crystal; space group; system; functional; remark; transverse sound velocity vt of the polycrystalline aggregate [km/s]; Debye temperature (elastic) [K]
FeV₂InN; No. 123; -; GGA-PBEsol; -; 3.482; 503.7
RbKZnSe; F-43m; -; AM05; -; 1.532; 163.3
B₃AlP₄; No. 38; -; GGA-PBEsol; -; 5.959; 818.2
K₂LiAs; No. 63; -; GGA-PBEsol; -; 2.091; 223.5
Mg₃Y₂CuAu; No. 1; -; SevenNet-l3i5 (machine-learned potential); -; 1.740; 203.0
Mg₄CdHgS₆; No. 10; -; GGA-PBEsol; -; 2.684; 339.0
SrNbNO2; I4/mcm; -; r²SCAN; -; 4.577; 641.8
ordered LiCNSe₀.₅S₀.₅; No. 1; P1-ordered, unlike-pair fraction 67%; SevenNet-0 (machine-learned potential); -; 1.476; 174.5
BeHgZn₃S₅; No. 44; -; GGA-PBEsol; -; 2.560; 318.4
Nb₃Mn₅Co₃Zn; No. 156; -; r²SCAN; doubtful; 2.621; 367.5
Mn₄Co₅; No. 139; -; GGA-PBEsol; -; 3.313; 492.2
Zn2Cd2S2SeTe; Aem2; -; Stillinger-Weber (force field); -; 2.533; 287.4
Mn2Al5Ga; Pbam; -; GGA-PBEsol; not the ground state; 3.667; 504.1
YFeIn₅; No. 123; -; r²SCAN; -; 2.208; 257.6
Mg2GdAg; I4/mmm; -; r²SCAN; -; 1.844; 219.5
MnIr2Al4; R-3m; -; GGA-PBEsol; -; 2.977; 404.4
GaBN2; R3m; -; r²SCAN; -; 4.824; 781.2
TiRuCoAl; No. 47; -; LDA; -; 3.954; 565.0
Li3NpS4; Fmmm; -; GGA-PBEsol; -; 2.488; 315.3
CaPtP₆; No. 12; -; r²SCAN; -; 2.584; 311.2
Lu₂Co₃NiSi₄; No. 24; -; PET-OMat-S (machine-learned potential); -; 3.209; 437.7
Na₃Nb₂S₁₁; No. 15; -; GGA-PBEsol; -; 1.570; 181.5
ordered Mg₀.₅Hg₀.₂₅Zn₀.₂₅Se₀.₂₅Te₀.₇₅; No. 38; -; PET-OMat-S (machine-learned potential); -; 1.713; 180.2
Y₃Co₇Pt₂; No. 166; -; GGA-PBEsol; -; 2.196; 299.7
Hg₂SiTe₄; No. 39; -; PET-MAD-S 1.6 (machine-learned potential); -; 1.387; 143.7
Co2NiAl2; R3m; -; GGA-PBEsol; -; 3.414; 505.8
Sr2TaNbN2O4; P4cc; -; MACE-MPA-0 (machine-learned potential); -; 3.645; 504.2
ScY₂Ga₂N₅; No. 44; -; GGA-PBEsol; -; 2.680; 370.5
Al₂BiSbO₈; No. 71; -; r²SCAN; -; 4.191; 630.7
Hg₃PI₃; No. 6; lattice parameters set to Hg₃AsI₃ values; r²SCAN; -; 1.004; 99.76
ordered Sr₀.₅Ca₀.₅O₂; No. 5; -; AM05; -; 3.264; 451.7
ordered Rb₂Zr₀.₅Ti₀.₅P₂; No. 23; -; GGA-PBEsol; -; 1.679; 176.3